Calculated properties

formula, symmetry, method, result, measured
Ba2ScMg3Sn4, "P-4m2, no. 115", r2SCAN, unscreened plasma energy of the conduction electrons 3.90 eV; smallest principal value of unscreened ħω_p 0.98 eV; energy of the lowest plasmon mode 11.15 eV; percentage of solar radiation absorbed by an opaque slab 50 %; daylight transmittance of a 10 nm film 27 %; width of the hyperbolic region 0.74 eV, -
Co2GaGe, "P4/mmm, no. 123", r2SCAN, unscreened plasma energy of the conduction electrons 5.75 eV; energy of the lowest plasmon mode 20.16 eV; percentage of solar radiation absorbed by an opaque slab 46 %; daylight transmittance of a 10 nm film 25 %; width of the hyperbolic region 0.00 eV; mean imaginary part of the interband dielectric function from 800 to 2500 nm 13, -
Ca2ZnN, "Cmcm, no. 63", r2SCAN, unscreened plasma energy of the conduction electrons 3.25 eV; smallest principal value of unscreened ħω_p 0.55 eV; energy of the lowest plasmon mode 11.07 eV; percentage of solar radiation absorbed by an opaque slab 54 %; daylight transmittance of a 10 nm film 41 %; width of the hyperbolic region 0.47 eV, -
Nd3B2N4, "Immm, no. 71", r2SCAN, unscreened plasma energy of the conduction electrons 2.88 eV; smallest principal value of unscreened ħω_p 2.03 eV; energy of the lowest plasmon mode 13.05 eV; percentage of solar radiation absorbed by an opaque slab 70 %; daylight transmittance of a 10 nm film 66 %; width of the hyperbolic region 0.53 eV, -
CuSe2, "Pnnm, no. 58", r2SCAN, unscreened plasma energy of the conduction electrons 4.71 eV; smallest principal value of unscreened ħω_p 4.24 eV; energy of the lowest plasmon mode 19.46 eV; percentage of solar radiation absorbed by an opaque slab 52 %; daylight transmittance of a 10 nm film 49 %; width of the hyperbolic region 0.00 eV, "CuSe2 (phase not stated): plasma energy 5.4 eV (approximate, free-carrier part with interband transitions removed, reflectivity Drude-oscillator fit)"
Sr4FeSnO8, "P4/mmm, no. 123", r²SCAN+U, unscreened plasma energy of the conduction electrons 1.59 eV; smallest principal value of unscreened ħω_p 0.02 eV; energy of the lowest plasmon mode 1.07 eV; interband absorption edge 0.35 eV; width of the transparency window above the plasmon 1.49 eV; percentage of solar radiation absorbed by an opaque slab 83 %, -
YPt2Si, "Cmcm, no. 63", r2SCAN, unscreened plasma energy of the conduction electrons 3.75 eV; smallest principal value of unscreened ħω_p 3.04 eV; energy of the lowest plasmon mode 17.10 eV; percentage of solar radiation absorbed by an opaque slab 51 %; daylight transmittance of a 10 nm film 24 %; width of the hyperbolic region 0.00 eV, -
SrY5Te6, "C2/m, no. 12", r²SCAN+rVV10, unscreened plasma energy of the conduction electrons 3.94 eV; smallest principal value of unscreened ħω_p 3.41 eV; energy of the lowest plasmon mode 15.58 eV; −ε′/ε″ (633 nm) 0.29; percentage of solar radiation absorbed by an opaque slab 48 %; daylight transmittance of a 10 nm film 80 %, -
Zr3Ta3N, "Fd-3m, no. 227", r2SCAN, unscreened plasma energy of the conduction electrons 2.19 eV; energy of the lowest plasmon mode 19.81 eV; −ε′/ε″ (633 nm) 0.08; percentage of solar radiation absorbed by an opaque slab 38 %; daylight transmittance of a 10 nm film 21 %; mean imaginary part of the interband dielectric function from 800 to 2500 nm 53, -
TiAl14, "P42/mnm, no. 136", r2SCAN, unscreened plasma energy of the conduction electrons 5.13 eV; smallest principal value of unscreened ħω_p 4.31 eV; energy of the lowest plasmon mode 16.07 eV; −ε′/ε″ (633 nm) 0.87; percentage of solar radiation absorbed by an opaque slab 19 %; daylight transmittance of a 10 nm film 8 %, -
CuAu-type NaBi, -, r²SCAN+rVV10, unscreened plasma energy of the conduction electrons 7.66 eV; smallest principal value of unscreened ħω_p 3.35 eV; energy of the lowest plasmon mode 3.65 eV; width of the transparency window above the plasmon 0.28 eV; −ε′/ε″ (633 nm) 9.0; percentage of solar radiation absorbed by an opaque slab 25 %, -
Ta2WBe2, "P4/mbm, no. 127", r2SCAN, unscreened plasma energy of the conduction electrons 4.66 eV; smallest principal value of unscreened ħω_p 4.01 eV; energy of the lowest plasmon mode 21.98 eV; percentage of solar radiation absorbed by an opaque slab 44 %; daylight transmittance of a 10 nm film 27 %; width of the hyperbolic region 0.00 eV, -
ScHfRh, "P4/nmm, no. 129", r2SCAN, unscreened plasma energy of the conduction electrons 3.64 eV; smallest principal value of unscreened ħω_p 2.73 eV; energy of the lowest plasmon mode 13.22 eV; percentage of solar radiation absorbed by an opaque slab 45 %; daylight transmittance of a 10 nm film 26 %; width of the hyperbolic region 0.00 eV, -
ScAl3, "P63/mmc, no. 194", r2SCAN, unscreened plasma energy of the conduction electrons 4.33 eV; smallest principal value of unscreened ħω_p 4.09 eV; energy of the lowest plasmon mode 15.55 eV; percentage of solar radiation absorbed by an opaque slab 38 %; daylight transmittance of a 10 nm film 14 %; width of the hyperbolic region 0.00 eV, -
Sc5Bi4Te, "I4/m, no. 87", r²SCAN+rVV10, unscreened plasma energy of the conduction electrons 3.06 eV; energy of the lowest plasmon mode 15.63 eV; percentage of solar radiation absorbed by an opaque slab 57 %; daylight transmittance of a 10 nm film 28 %; width of the hyperbolic region 0.00 eV; mean imaginary part of the interband dielectric function from 800 to 2500 nm 11, -
TaNb3C2As2, "P3m1, no. 156", r2SCAN, unscreened plasma energy of the conduction electrons 5.11 eV; smallest principal value of unscreened ħω_p 4.92 eV; energy of the lowest plasmon mode 21.40 eV; −ε′/ε″ (633 nm) 0.05; percentage of solar radiation absorbed by an opaque slab 43 %; daylight transmittance of a 10 nm film 24 %, -
LaZn2Ge2, "P4/nmm, no. 129", r2SCAN, unscreened plasma energy of the conduction electrons 4.74 eV; smallest principal value of unscreened ħω_p 1.62 eV; energy of the lowest plasmon mode 14.19 eV; percentage of solar radiation absorbed by an opaque slab 38 %; daylight transmittance of a 10 nm film 17 %; width of the hyperbolic region 0.32 eV, -
SrMgAu2In, "I-4m2, no. 119", r2SCAN, unscreened plasma energy of the conduction electrons 5.55 eV; smallest principal value of unscreened ħω_p 5.09 eV; energy of the lowest plasmon mode 8.21 eV; −ε′/ε″ (633 nm) 1.8; percentage of solar radiation absorbed by an opaque slab 28 %; daylight transmittance of a 10 nm film 44 %, -
Y6Ir5Al7, "P63/mcm, no. 193", r2SCAN, unscreened plasma energy of the conduction electrons 1.70 eV; smallest principal value of unscreened ħω_p 1.51 eV; energy of the lowest plasmon mode 16.45 eV; percentage of solar radiation absorbed by an opaque slab 47 %; daylight transmittance of a 10 nm film 25 %; width of the hyperbolic region 0.00 eV, -
Nb2Fe3Ru, "P63/mmc, no. 194", r2SCAN, unscreened plasma energy of the conduction electrons 2.12 eV; smallest principal value of unscreened ħω_p 1.84 eV; energy of the lowest plasmon mode 9.49 eV; −ε′/ε″ (633 nm) 0.08; percentage of solar radiation absorbed by an opaque slab 35 %; daylight transmittance of a 10 nm film 15 %, -
Sc2RhPd, P4/mmm, r2SCAN, unscreened plasma energy of the conduction electrons 5.58 eV; smallest principal value of unscreened ħω_p 4.99 eV; energy of the lowest plasmon mode 10.99 eV; −ε′/ε″ (633 nm) 0.34; percentage of solar radiation absorbed by an opaque slab 40 %; daylight transmittance of a 10 nm film 46 %, -
ZrPdSi3, P2/m, r2SCAN, unscreened plasma energy of the conduction electrons 3.22 eV; smallest principal value of unscreened ħω_p 2.38 eV; energy of the lowest plasmon mode 18.19 eV; percentage of solar radiation absorbed by an opaque slab 43 %; daylight transmittance of a 10 nm film 19 %; width of the hyperbolic region 0.00 eV, -
Pu2AsS, R-3m, r2SCAN, unscreened plasma energy of the conduction electrons 1.01 eV; smallest principal value of unscreened ħω_p 0.16 eV; energy of the lowest plasmon mode 13.49 eV; percentage of solar radiation absorbed by an opaque slab 58 %; daylight transmittance of a 10 nm film 45 %; width of the hyperbolic region 0.00 eV, -
CoPtSn4, "R-3m, no. 166", r2SCAN, unscreened plasma energy of the conduction electrons 4.92 eV; smallest principal value of unscreened ħω_p 4.78 eV; energy of the lowest plasmon mode 14.90 eV; percentage of solar radiation absorbed by an opaque slab 43 %; daylight transmittance of a 10 nm film 21 %; width of the hyperbolic region 0.00 eV, -
ScPd7Si2, I4/mmm, r2SCAN, unscreened plasma energy of the conduction electrons 4.04 eV; smallest principal value of unscreened ħω_p 3.82 eV; percentage of solar radiation absorbed by an opaque slab 43 %; daylight transmittance of a 10 nm film 18 %; width of the hyperbolic region 0.00 eV; mean imaginary part of the interband dielectric function from 800 to 2500 nm 28, -
Na2Ba3Pd, "Cmmm, no. 65", r2SCAN, unscreened plasma energy of the conduction electrons 2.76 eV; smallest principal value of unscreened ħω_p 2.30 eV; energy of the lowest plasmon mode 5.97 eV; −ε′/ε″ (633 nm) 1.1; percentage of solar radiation absorbed by an opaque slab 41 %; daylight transmittance of a 10 nm film 60 %, -
Ca3Au4In, "R-3m, no. 166", r2SCAN, unscreened plasma energy of the conduction electrons 4.59 eV; smallest principal value of unscreened ħω_p 4.35 eV; energy of the lowest plasmon mode 11.28 eV; −ε′/ε″ (633 nm) 0.96; percentage of solar radiation absorbed by an opaque slab 30 %; daylight transmittance of a 10 nm film 32 %, -
Hf3Au2Zn4, "C2/m, no. 12", r2SCAN, unscreened plasma energy of the conduction electrons 4.38 eV; smallest principal value of unscreened ħω_p 3.37 eV; energy of the lowest plasmon mode 14.93 eV; −ε′/ε″ (633 nm) 0.06; percentage of solar radiation absorbed by an opaque slab 43 %; daylight transmittance of a 10 nm film 25 %, -
La2ZnSn2, "C2/m, no. 12", r2SCAN, unscreened plasma energy of the conduction electrons 1.55 eV; smallest principal value of unscreened ħω_p 1.36 eV; energy of the lowest plasmon mode 12.85 eV; percentage of solar radiation absorbed by an opaque slab 49 %; daylight transmittance of a 10 nm film 22 %; width of the hyperbolic region 0.00 eV, -
InGaSn, "Fmmm, no. 69", r2SCAN, unscreened plasma energy of the conduction electrons 8.48 eV; smallest principal value of unscreened ħω_p 7.89 eV; energy of the lowest plasmon mode 12.48 eV; −ε′/ε″ (633 nm) 1.8; percentage of solar radiation absorbed by an opaque slab 12 %; daylight transmittance of a 10 nm film 10 %, -
BaPd2SnP, P4/nmm, r2SCAN, unscreened plasma energy of the conduction electrons 4.60 eV; smallest principal value of unscreened ħω_p 3.74 eV; energy of the lowest plasmon mode 2.63 eV; width of the transparency window above the plasmon 0.00 eV; −ε′/ε″ (633 nm) 0.69; percentage of solar radiation absorbed by an opaque slab 41 %, -
Ca2Au3Ga4Sb, "P-4m2, no. 115", r2SCAN, unscreened plasma energy of the conduction electrons 4.72 eV; smallest principal value of unscreened ħω_p 3.49 eV; energy of the lowest plasmon mode 12.79 eV; −ε′/ε″ (633 nm) 0.33; percentage of solar radiation absorbed by an opaque slab 36 %; daylight transmittance of a 10 nm film 26 %, -